First-principles data

Rh(C<sub>2</sub>H<sub>4</sub>)<sub>2</sub>(acac)/purge/CH<sub>3</sub>CH<sub>2</sub>OH/purge cycle for thermal ALD of Rh on Rh(111), doses: 10 Pa for 2 s then 100 Pa for 10 s, with 5 s purges, acac: acetylacetonate; a mean-field microkinetic model on optB88-vdW//rev-vdW-DF2 (worse than guessing on published processes) (remark: this model missed its lab check; the model has no sink for the precursor's carbon, so any that stays limits growth; saturation is unsure, as dense layers rebuild the surface; self-limited growth, with solid C favoured); net Rh growth per cycle at 400 °C 0.26 atoms/nm²